Within RPBE//rev-vdW-DF2, the surface reaction CH₃CH₂CH₂CH_ads → CH₃CH₂CH₂C_ads + H_ads on CoSi₂(110), Co/Si termination (remark: not checked against measurements) is found to have a reaction energy relative to isolated adsorbed species, without coadsorbate interactions of 0.29 eV.

*Ir(CH₂CHCH₂) → *Ir(CH₂CHCH) + *H over Ir(100) was studied in rev-vdW-DF2 (remark: this method puts whole depositions too far uphill), where its reaction energy relative to isolated adsorbed species, without coadsorbate interactions equals -0.29 eV.

Within r2SCAN+rVV10, the reaction O-H* + SiH3(NiPr2) → O-SiH3* + HNiPr2 (first ligand exchange) on dried amorphous SiO2, with strained, exposed Si and 1.4 free OH per nm² (periodic cell with a 1.45 nm² cross section) (remark: not checked against measurements; one patch of a glass that a learned potential made) is found to have an energy of reaction ΔE_r (reactants and products both separated) of -0.81 eV, a net energy change from isolated reactants to isolated products at the most favorable site examined of -0.87 eV, a ΔE_rxn from separated reactants to products still adsorbed on the surface of -1.51 eV and a volatile by-product desorption energy of 0.70 eV.

Within rev-vdW-DF2, the reaction HfH(cyclo[CCHCHCHCH])(Cp)* → HfH(cyclo[CCHCHCHCH])* + (Cp)* on Hf/N-terminated HfN(100) (remark: this method puts whole depositions too far uphill) is found to have a reaction energy relative to isolated adsorbed species, without coadsorbate interactions of 0.57 eV.

Within r2SCAN+rVV10, the reaction O-H* + O-W(NtBu)2(NMe2)* → (O)2W(NtBu)2* + HNMe2 (later ligand exchange; following O-H* + W(NtBu)2(NMe2)2 → O-W(NtBu)2(NMe2)* + HNMe2; the grafted W is bonded to one O and two OH of the surface) on α-Al₂O₃(0001) bearing 15.3 bridging OH per nm² (hydroxylated) (periodic cell with a 1.37 nm² cross section) (remark: not checked against measurements) is found to have a ΔE_rxn,sep at the best site found of 0.91 eV and a reaction energy to the adsorbed products, before desorption of -0.02 eV.

the reaction Cu(CF3C(O)CC(CF3)O)(vtms)* → Cu(vtms)* + CF3C(O)CC(CF3)O* on Al/Cu-terminated η2-CuAl(001) (axes b < c < a) (vtms: vinyltrimethylsilane, SiC5H12) was studied in rev-vdW-DF2 (remark: this method puts whole depositions too far uphill), where its reaction energy relative to isolated adsorbed species, without coadsorbate interactions equals -0.77 eV.

Within r2SCAN+rVV10//rev-vdW-DF2, the reaction BHN(C(CH3)(NCH3))(CH3)* → BN(C(CH3)(NCH3))(CH3)* + H* on Ru(10-11) (remark: not checked against measurements) is found to have a reaction energy relative to isolated adsorbed species, without coadsorbate interactions of -0.51 eV.

Within HSE06-D3(BJ)//r2SCAN+rVV10, the reaction GaCl3(g) + H* → GaCl2* + HCl(g) (exchange with a surface group; the molecule's Cl atom bonds to the surface group's H atom, and the rest of the molecule stays on the surface) at a surface N atom on hydrogen-covered AlN(0001̄) (θ(H) = 3/4 of atop sites, 1.00 nm² surface cell) (remark: not checked against measurements) is found to have an energy of reaction ΔE_r (reactants and products both separated) of -0.52 eV.

Within r2SCAN+rVV10//rev-vdW-DF2, the reaction Cu(hfac)(cod)* → Cu(cyclo[CH2CH2CHCHCH2CHCHCH])(hfac)* + H* on Al/Cu-terminated θ-CuAl2(101) (cod: 1,5-cyclooctadiene, hfac: hexafluoroacetylacetonate) (remark: this method puts whole depositions too far uphill; a bond is so stretched that an adsorbate may be little more than its pieces) is found to have a reaction energy relative to isolated adsorbed species, without coadsorbate interactions of -0.02 eV.

Within r2SCAN+rVV10, the reaction Si-OH + CH3OH → Si-OCH3 + H2O of one molecule with one Si-OH bond in amorphous SiO₂ network averaging 1/6 OH group per Si atom (model stoichiometry Si₃₆O₇₅H₆) (for one reaction site picked to give a low-energy transition state, where O joining 1 H and 1 Si at 120° is displaced from Si bonded to 4 O, breaking a 1.61 Å bond) (remark: this method missed its lab check on reaction energies; the glass is a bond-switching model) is found to have a ΔE_rxn (vs. free molecule + empty glass, by-product removed to the gas phase, negative = favourable) of -0.06 eV.

Within rev-vdW-DF2, the reaction cyclo[CH(SiI2)CHCHCHCH]* → cyclo[CH(SiI)CHCHCHCH]* + I* on Si/Ti-terminated C54-TiSi2(131) (axes a < b < c) (remark: not checked against measurements) is found to have a reaction energy relative to isolated adsorbed species, without coadsorbate interactions of -0.65 eV.

Within r2SCAN+rVV10//rev-vdW-DF2, SiH₂Cl₂* → SiH₂Cl* + Cl* over RuSi(110) in the CsCl structure type, Ru/Si-terminated, carrying 2.1 TMM/nm² (0.97 nm² cell, tmm: trimethylenemethane) (remark: not checked against measurements; the surface itself rearranges; the layer rearranges into a higher form than its reference, and a lower one may exist; an adsorbed state may be short-lived; it may split as it lands) is found to have a reaction energy relative to isolated adsorbed species, without coadsorbate interactions of -0.51 eV.

Within rev-vdW-DF2, the surface reaction CH₂CH_ads → CH₂C_ads + H_ads on Ti₅Si₃(0001), Si/Ti termination (remark: not checked against measurements; the program warned about an electronic state; an adsorbed atom has sunk below the surface) is found to have a reaction energy relative to isolated adsorbed species, without coadsorbate interactions of -0.96 eV.

The etch step *RuF3 + *F → RuF4(g) (the Ru is an adatom, and takes F from the terrace) on RuAl(110) with 1.0 F per nm² on its terrace (lateral cell area of 1.00 nm²) was studied in r2SCAN+rVV10 (remark: not checked against measurements; its electronic state is in doubt; r2SCAN+rVV10's magnetism here may be an artefact; the open-shell product is less sure), where its reaction energy with the separated products as the final state equals 5.69 eV, its ΔE_des of the gaseous product equals 4.62 eV and its E_des (from the most stable adsorbed form found) equals 5.21 eV.

the elementary step *SiF₂ → *SiF + *F on tetragonal-phase MoSi₂(110) with mixed Mo/Si termination was studied in RPBE//rev-vdW-DF2 (remark: not checked against measurements), where its reaction energy relative to isolated adsorbed species, without coadsorbate interactions equals 0.47 eV.

The reaction CH3* + H* → CH4(g) (recombinative desorption) at two bonded surface atoms (In-CH3 and As-H) on otherwise adsorbate-free InAs(110) surface (1.57 nm² slab cell) was studied in ωB97M-V//r2SCAN+rVV10 (remark: not checked against measurements), where its ΔE to the non-interacting products (reaction energy) equals -0.34 eV, its reaction energy to the adsorbed products, before desorption equals -0.58 eV and its energy of desorption of the gaseous product equals 0.23 eV.

the reaction SiHCl3* → SiHCl2* + Cl* on Si-terminated Mo3Si(110) precovered with 7.4 Br per nm² (1.35 nm² cell) was studied in rev-vdW-DF2 (remark: not checked against measurements; an adsorbed state may be short-lived), where its reaction energy relative to isolated adsorbed species, without coadsorbate interactions equals 1.71 eV.

CCHCHC(ads) → CHCHC(ads) + C(ads) on Al-terminated Ni₂Al₃(101̄1) was studied in r2SCAN+rVV10//rev-vdW-DF2 (remark: not checked against measurements), where its reaction energy relative to isolated adsorbed species, without coadsorbate interactions equals -0.46 eV.

Within r2SCAN+rVV10//rev-vdW-DF2, the reaction BHF2* → BF2* + H* on Rh(100) (remark: not checked against measurements) is found to have a reaction energy relative to isolated adsorbed species, without coadsorbate interactions of -1.42 eV.

the Al(C₂H₅)₃* + NiCl₂* → Al(C₂H₅)₃Cl* + NiCl* step on the (100) surface of NiAl with Al termination was studied in optB88-vdW//rev-vdW-DF2 (remark: this method puts whole depositions too far uphill), where its reaction energy relative to isolated adsorbed species, without coadsorbate interactions equals -0.15 eV.

*CH₃CHC → *CH₂CHC + *H over Pt(111) was studied in rev-vdW-DF2 (remark: not checked against measurements), where its reaction energy relative to isolated adsorbed species, without coadsorbate interactions equals 0.14 eV.

The ligand transfer F* + CCl4 → Cl* + CFCl3, which hands Cl to a top Zr atom (originally bonded to 5 F and 3 O) on fluorinated monoclinic ZrO2(-111), with 18.0 F per nm² (1.33 nm² cell) was studied in ωB97M-V//r2SCAN+rVV10 (remark: not checked against measurements; the starting site has a lower form; the surface is metastable, as it has a lower form), where its energy of reaction from isolated reactants to desorbed products, with the surface in its most stable structure found equals 0.18 eV.

Within RPBE//rev-vdW-DF2, the reaction Co(acac)2* → Co(acac)* + acac* on Al/Co-terminated CoAl(110) (acac: acetylacetonate) (remark: this method puts whole depositions too far uphill; the program warned about an electronic state) is found to have a reaction energy relative to isolated adsorbed species, without coadsorbate interactions of -0.63 eV.

the dissociation of Mo(NH₂)(CO)₄* into Mo(NH₂)(CO)₃* and CO* on Mo/N-terminated β-Mo₂N(001) was studied in optB88-vdW//rev-vdW-DF2 (remark: this method puts whole depositions too far uphill; a ligand is bound by another atom than usual), where its reaction energy relative to isolated adsorbed species, without coadsorbate interactions equals 0.11 eV.